Within transition-state theory on RPBE with r2SCAN+rVV10's prefactor, a lone Cu adatom at a B-type step edge on the Cu(111) surface (remark: the same calculation in r2SCAN+rVV10 missed its lab check on barriers) is found to have a rate per path of descending the step by a hop (25 °C) of 360000 s⁻¹, a rate per path of descending the step by a hop (100 °C) of 8.2e+06 s⁻¹, a rate per path of descending the step by a hop (250 °C) of 2.9e+08 s⁻¹ and a rate per path of descending the step by a hop (400 °C) of 2.1e+09 s⁻¹.
Within HSE06 (relaxed in HSE06) + transition-state theory with r2SCAN prefactors, an O vacancy in amorphous In-Ga oxide (In:Ga = 1:5) (180-atom sample no. 8) (remark: a learned potential made the glass; not checked against measurements) is found to have a log10 of the defect's diffusivity in cm²/s (at 100 °C, Fermi level at the conduction band minimum, with trapping at charge 0) of -21.5, a log10 of the defect's diffusivity in cm²/s (at 200 °C, Fermi level at the conduction band minimum, with trapping at charge 0) of -17.3, a log10 of the defect's diffusivity in cm²/s (at 300 °C, Fermi level at the conduction band minimum, with trapping at charge 0) of -14.5 and a log10 of the defect's diffusivity in cm²/s (at 400 °C, Fermi level at the conduction band minimum, with trapping at charge 0) of -12.6.
interstitial oxygen in amorphous gallium zinc oxide (Ga:Zn = 1:1) (at a site where it rests at charge 0 as a peroxide ion, with O bonded to Ga at 1.94 Å, Zn at 2.05 Å, Zn at 2.06 Å, and O bonded to Zn at 1.95 Å, Zn at 2.33 Å, Zn at 2.41 Å) was studied in r2SCAN (remark: a learned potential made the glass; not checked against measurements, and a related check on crystals missed; the RPA puts such levels lower in energy; one site in one model), where its transition level below conduction band (0/-2) equals 1.06 eV.
Within HISS, F on O's site in amorphous Ga-Zn oxide (Ga:Zn = 1:5) (at an O site originally bonded to Ga at 1.80 Å, Zn at 1.89 Å, Zn at 1.98 Å, Fermi level at the conduction band minimum, against ½F2 and ½O2) (remark: a learned potential made the glass; not checked against measurements; one site in one model) is found to have a formation energy (charge +1) of -0.26 eV.
Within scalar-relativistic ωB97M-V, an isolated pair of neutral Re and Au atoms (lowest electronic state found, classical scattering by the repulsive part of the potential, by centre-of-mass energy) (remark: not checked against measurements) is found to have a momentum-transfer cross section (at 100 eV) of 5.54 Å², a momentum-transfer cross section (at 300 eV) of 3.71 Å², a momentum-transfer cross section (at 1000 eV) of 2.24 Å² and a momentum-transfer cross section (at 3000 eV) of 1.32 Å².
gaseous Ni(MeCp)H (name: hydrido(methylcyclopentadienyl)nickel) was studied in ωB97M-V//ωB97X-D3(BJ) (remark: the singlet is spin-contaminated, so the true gap is probably about twice this), where its electronic energy of the singlet relative to the triplet equals 0.41 eV.
Within HSE06 (partly with r2SCAN force constants) + T-matrix and Boltzmann transport, a Hf_B center in zinc-blende boron phosphide (charge state +1, off-center Hf, free-carrier scattering neglected, defect concentration 1×10²⁰ cm⁻³) (remark: the same calculation in r2SCAN missed its lab check on dopants that give free carriers; from a small supercell, whose images affect the defect strongly) is found to have a lattice thermal conductivity at 300 K (free paths limited by boundaries to 20 nm) of 24.1 W/(m K), a lattice thermal conductivity at 300 K (free paths limited by boundaries to 100 nm) of 46.6 W/(m K) and a lattice thermal conductivity at 300 K (free paths limited by boundaries to 1000 nm) of 65.9 W/(m K).
Within scalar-relativistic r2SCAN, an isolated F⁰–Cd⁰ atom pair (lowest-lying state found, central collision (b = 0), energy in the centre-of-mass frame) (remark: not checked against measurements) is found to have a distance of closest approach (at 1000 eV) of 0.4766 Å and a distance of closest approach (at 3000 eV) of 0.3103 Å.